| Formula | Case | Theory | Remark | Energy of solution of nitrogen from NH3, releasing H2O [eV per N] |
|---|---|---|---|---|
| free-standing (101) slab of tetragonal (P42/nmc) HfO2 with 6 cation layers | indexed on a 3.6 × 3.6 × 5.2 Å cell, with 2 H2O taken up on each face, doped with 2 N for O and 1 O vacancy per 45 Å² cell, dopants in the outermost cation layer at the face with the lower vacuum level before doping | LDA on r2SCAN+rVV10 geometries | not checked against measurements; the doped film is only metastable | 1.687 |